## HfPdSi [No. 62], Si-site As, 1 of 8 replaced
r²SCAN results
ΔE_sub: 0.13 eV

## BaCdOSe [No. 186], Cd-site Al, 1 of 8 replaced
PBEsol results
calculated largest gap near E_F: 1.459 eV
calculated HOMO-LUMO energy gap ΔE_HL: 0.000 eV

## chalcopyrite AgAlS2
r²SCAN results
C44: 24.04 GPa
polycrystalline longitudinal elastic wave velocity v_l: 5.019 km/s

## KNaEuNbO5 [No. 129], (100) surface plane, 5.6 Å thick film
HSEsol results
net spin moment: 0.67 μB/atom

## In5Ga3Te4Se4 [No. 8], nanosheet, 1 ML
HSE06+D3(BJ) results
remark: doubtful
electron affinity χ: 3.98 eV

## Cu2ZnSiS4 [Pc], Br substituting for S (site 2 of 4), 1 in 16
HSE06 results
calculated largest gap near E_F: 1.196 eV
calculated HOMO-LUMO energy gap ΔE_HL: 1.196 eV
net spin magnetic moment per cell: 1 μ_B
maximum site-projected spin moment: 0.273 μ_B
experiment: undoped Cu2ZnSiS4 (orthorhombic, wurtzite-derived, Pmn21): band gap = 2.94 eV

## Zr2PtGe2 [No. 12], (100) surface plane, 8.9 Å thick film
PBEsol results
surface formation energy: 1.94 J/m^2

## RbLiH2Br4 [I222]
r²SCAN results
elastic Debye temperature θ_D: 150.3 K

## VWGeSi3 [No. 38]
PBEsol results
atomic volume: 13.4 Å³ per atom

## BaIrAs2, (001)-oriented slab, thickness: approx. 11 Å, indexing: ordered cell
HSE06 results
E_vac − E_F: 3.37 eV

## Sc2TiZnN [No. 123], neutral H interstitial defect, 30-atom cell, μ_i = μ_i(pure element)
PBEsol results
ΔE_f: -0.63 eV

## In3GaSe3S, Zn substituting for Ga in a sheet, 1 in 4
WC results
electron affinity χ: 5.42 eV

## Au2AgZn [No. 123], (110) surface plane, 10.4 Å thick film
HSE06 results
remark: doubtful: it includes the strain energy of another functional's geometry
surface formation energy: 0.87 J/m^2

## Pt7Ag5 [No. 12]
HSE06 results
calculated E_g: 0.00 eV

## V8W5 [No. 166]
r²SCAN results
DOS within ~0.4 eV of E_F: 0.811 states/eV per atom

## HfSbTe4 [No. 12], nanosheet, 2 ML
vdW-DF3-opt2 results
E_vac − E_F: 5.44 eV

## PdZnF4 [No. 82], neutral native F interstitial, 24-atom cell, μ_i = μ_i(pure element)
PBEsol results
ΔE_f: -1.24 eV

## Ga3Al2N4P [Cm], neutral Ga vacancy (site 3 of 3), 30-atom cell
r²SCAN results
remark: doubtful: the result may have an error that comes from the set-up or the analysis
maximum site-projected spin moment: 0.136 μ_B

## ordered AlAs0.2Sb0.8 [No. 82], Sb-site Bi, 1 of 16 replaced
LDA results
remark: doubtful: it includes the strain energy of another functional's geometry
ΔE_sub: 0.45 eV

## TaMo [No. 129], (100) surface plane, 6.4 Å thick film
vdW-DF3-opt1 results
remark: doubtful: it includes the strain energy of another functional's geometry
surface formation energy: 3.62 J/m^2

## La6Sn2NO [No. 225]
PBEsol results
DOS within ~0.4 eV of E_F: 0.761 states/eV per atom

## ZrS2I2 [No. 12], nanosheet, 2 ML
rVV10 results
energy of cleavage: 0.27 J/m^2

## Mg3MoN3 [No. 63], (001) surface plane, 11.1 Å thick film
r2SCAN+SOC results
remark: doubtful: it includes the strain energy of another functional's geometry
surface formation energy: 1.03 J/m^2

## MgPd6Zn5 [No. 65]
PET-OMAD-S (machine-learned potential) results
enthalpy of formation: -0.61 eV per atom

## W2B [No. 140], B-site F, 1 of 8 replaced
r²SCAN results
ΔE_sub: 3.67 eV

## TaNbWMo [P4mm], (110) surface, 6.8 Å film
r²SCAN results
DOS within ~0.2 eV of E_F: 0.984 states/eV per atom

## cubic BaMoO3, Ba-site Ce, x_Ce = 25%
PBEsol results
cell length a: 3.998 Å
mean distance between the dopant and its 12 nearest neighbours: 2.768 Å
volume change per atom: -1.337 %

## Sr3GeO [No. 74], Ge-site As, 1 of 8 replaced
r2SCAN+D3(BJ) results
calculated HOMO-LUMO energy gap ΔE_HL: 0.000 eV

## Ti3PtC2 [No. 194], C-site Si, 1 of 16 replaced
TM results
remark: doubtful: it includes the strain energy of another functional's geometry
ΔE_sub: 3.57 eV

## ordered Mg0.8Cd0.2Te [No. 160], (11-20) surface plane, 6.8 Å thick film
HLE16 results
calculated E_g^dir: 2.972 eV

## La3GaO [No. 12], (010) surface plane, 8.7 Å thick film
r2SCAN+D3(BJ)-ATM results
surface formation energy: 0.94 J/m^2

## Ta3S5 [P1]
MACE-MPA-0 (machine-learned potential) results
bulk modulus: 82 GPa